Simulation summary

molybdenum dinitride (MoN₂) in P6̄m2, #187, -3% biaxial strain in the (0001) plane by PBEsol => lowest q = 0 optical phonon frequency ν_opt (minus sign if imaginary) 598.7 cm⁻¹, isotropic average of the lattice thermal conductivity tensor at 300 K 206.2 W m-1 K-1, in-plane (⊥ c) lattice thermal conductivity at 300 K 183.5 W m-1 K-1, average κL at 300 K (isotopically pure) 292.2 W m-1 K-1